With r²SCAN, we obtain for NiPt(CN)6 in Fm-3m a 11 component of the elastic stiffness tensor in Voigt notation of 139 GPa, a 12 component of the elastic stiffness tensor in Voigt notation of 24.5 GPa and a 44 component of the elastic stiffness tensor in Voigt notation of 6.4 GPa.
With r²SCAN, we obtain for Y4Au2Zn in R-3m a 11 component of the elastic stiffness tensor in Voigt notation of 112 GPa, a 12 component of the elastic stiffness tensor in Voigt notation of 54.7 GPa, a 13 component of the elastic stiffness tensor in Voigt notation of 48.6 GPa, a 33 component of the elastic stiffness tensor in Voigt notation of 100 GPa, a 44 component of the elastic stiffness tensor in Voigt notation of 35.5 GPa and a 14 component of the elastic stiffness tensor in Voigt notation of 5.7 GPa.